{"compound": "Al solute at the Σ9 (114)[1-10] STGB in fcc Ir", "system": "solute coverage 0.8 atoms/nm²", "method": "RPBE", "remark": "the same calculation in r2SCAN missed its lab check; a lower structure may exist", "segregation energy at the most favorable segregation site, referenced to the lowest-energy bulk Ir site (negative means segregation is favorable) [eV]": -0.36}